Calculated properties

Crystal, Symmetry, System, Theory, Remark, Principal ¹¹B hyperfine value (smallest in size) [MHz], Principal ¹¹B hyperfine value (middle in size) [MHz], Principal ¹¹B hyperfine value (largest in size) [MHz], Core-polarization part of the isotropic ¹¹B hyperfine coupling [MHz]
h-boron nitride, -, "(N_B–H_i) defect complex, at the measured lattice, charge 0, spin 1/2, about Cs symmetry, nucleus: B with 3 N at 1.44 to 1.45 Å, 3.06 Å from the atom with the most spin, mean of 2 alike", HSE06 hybrid DFT, in a test radical the isotropic part was over 25% off the all-electron value, -0.74, -0.89, 1.35, 0.02
wurtzite AlN, P63mc, "B on Al's site next to Zr on Al's site, charge -1, spin 1, about Cs symmetry, nucleus: B with 3 N at 1.45 to 1.54 Å, part of the defect, 2.98 Å from the atom with the most spin", HSE06 hybrid DFT, sensitive to the k-mesh; in a test radical the isotropic part was over 25% off the all-electron value, 20.8, 20.8, 25.4, -0.58
wurtzite gallium nitride, -, "(B_Ga–Mn_Ga) defect complex, charge +2, spin 1, about Cs symmetry, nucleus: B with 3 N at 1.53 Å, part of the defect, 3.64 Å from the atom with the most spin", HSE06 hybrid DFT, in a test radical the isotropic part was over 25% off the all-electron value, -0.65, -0.68, 0.97, -0.05